Simulation summary

Crystal	Space group	Theory	Result
MgGaBr₃	Pnma	r²SCAN	electronic permittivity by r2SCAN 3.89
Rb₃BaIO₆	R3̄c	r²SCAN	mean surface energy of the equilibrium shape 0.39 J/m²; share of the equilibrium shape on its main form of face 78 %; flatness of the equilibrium shape 1; elongation of the equilibrium shape 2.78; sphericity of the equilibrium shape 0.81; formation energy of a 5 nm particle -1.472 eV per atom
Ti₃CuO(010)	Cmcm	r²SCAN	work function 3.8 eV
Cd2BeTe3	P21/c	r²SCAN+rVV10	shear modulus 16 GPa; Young's modulus 41 GPa
Li₂Mg₃Ti₅O₃N₅F₂	P4/mmm	r²SCAN+rVV10	formation energy -2.5 eV per atom
MgTaN₂(101̄7)	R3̄m	r²SCAN	surface energy 1.5 J/m²
LaNi₄Ru(221)	Cmmm	r²SCAN	work function 3.7 eV
NaGa₂Hf₂N₅	P3m1	r²SCAN	volume 12 Å³ per atom